DFT results

crystal  space group  case  experiment  method  remark  calculated electronic band gap [eV]
HfZrTaSe6  P3m1  -0.5% biaxial strain parallel to (0001)  -  rev-vdW-DF2  -  0.00
InGa3Sb3As  R3m  -  -  HSE06  -  0.55
Ru4NiAl5  C2/m  -3% uniaxial strain along [010]  -  r2SCAN+rVV10  -  0.00
W2TiSe6  P-6m2  -  -  r²SCAN  -  0.00
Ta2RhPt  Cmmm  -  -  PBEsol+SOC  -  0.00
Ba2AuN  Cmcm  +1% biaxial strain in the (001) plane  -  PBEsol  -  0.00
Y3ScO6  R-3  -  -  LDA (VWN)  -  4.48
Cs2NaBi  P63/mmc  -  -  BEEF-vdW  doubtful: the gap is so narrow that the bands may be crossed or inverted  0.03
C8H6BrN3O2  P-1  -  -  TASK  -  3.49
GePbC  I41md  -  -  HSE12  -  0.00
La4Y3AlO12  P-1  +2.4% biaxial strain parallel to (100)  -  GW (G₀W₀@HSE06)  -  6.45
Ta2Co2AlAs  I-42d  cell parameters taken from Ta2Co2AlSb  -  PBEsol  -  0.84
CrPS3  C2/m  -  -  HSE06  -  0.00
C16H8N2  P-1  at 1 GPa  -  HSE06+D3  -  2.05
C11H20N2O3  P1  -  -  SCAN0  -  7.41
V2MoSn  Ama2  +1.5% (010) biaxial strain, out-of-plane dimension fixed  -  r²SCAN  -  0.00
Zn2Cd2S3Se  P4/mmm  -  -  HSE06  -  0.00
Sc4IrAg2Zn  R-3m  12 GPa  -  r²SCAN  -  0.00
NaAg3HfS4  P-43m  -  -  HSE06  -  2.40
CsNaO8BrCl  R3m  -  -  r²SCAN  -  3.96
AuAsSe  P21/m  -  -  r²SCAN  -  0.00
NbMoTe4  Amm2  +1.6% uniaxial strain along [100], other dimensions held  -  HSE06  -  0.00
C8H6O4  P-1  2 GPa  -  rVV10  -  2.40
LiBaSrO6At  F-43m  -  -  DD-PBE0  -  2.91
ε-Ag3Sn  Pmmn  -1% biaxial strain parallel to (100)  unstrained Ag3Sn (Pmmn): band gap 0 eV (a metal, no gap)  HSE06  -  0.00
NiCo2Ir2ZnGa2  P4mm  -  -  BEEF-vdW  -  0.00
Bi6Se4S2Te3  Cm  -  -  TM  -  1.13
MgCdS2  P4/mmm  -  -  r2SCAN0  -  2.26
CaMn2O5  Pmmn  +1% axial strain in the [001] direction  -  HSE06  -  1.64
CFN  Imm2  3 GPa  -  B1WC  -  7.22
V4N3  I4/mmm  cell parameters taken from Nb4N3  -  r²SCAN  -  0.00
LuBiH2O2S2  Pm  cell parameters taken from YLuH2O2S2  -  LAK  -  2.59